Calculations on the dissociation of adsorbed CH3CH(CH3)CH3 into adsorbed CH3CH(CH2)CH3 and H on the Al/Ru-terminated RuAl(110) surface with harmonic transition-state theory on optB88-vdW//rev-vdW-DF2 (remark: the same calculation in rev-vdW-DF2 missed its lab check on barriers) yield a base-10 logarithm of the forward reaction rate constant in s⁻¹ at 200 °C of 5.4, a base-10 logarithm of the forward reaction rate constant in s⁻¹ at 300 °C of 6.6, a base-10 logarithm of the forward reaction rate constant in s⁻¹ at 400 °C of 7.5, a log10(k_rev/s⁻¹) at 300 °C, per site at unit coverages of 7.1 and a log10 of the probability of reaction per surface impingement from the gas at 300 °C of -3.3.
With DD-r²SCAN, we obtain for the Li–Li complex (Li_Al–Li_Al) in wurtzite AlN (lowest-energy configuration for each charge state) (remark: the pair may not be bound; not checked against measurements) a trace of the relaxation volume tensor for q = -2, EF at the VBM of 7.7 Å³, a relaxation volume in charge state -2 with the Fermi level at the conduction band minimum of -6.3 Å³, a linear strain dependence of the formation energy under in-plane biaxial tension on (001), defect charge -2, Fermi level pinned at the valence band edge of -417 meV/%, a lowest slope of formation energy vs. tensile strain among defect orientations, uniaxial stress along [100], charge -2, Fermi level at the valence band maximum of -170 meV/% and a max ∂E_form/∂ε for [100] uniaxial stress, tension positive, maximum taken over orientations, charge state q = -2, εF = VBM of -138 meV/%.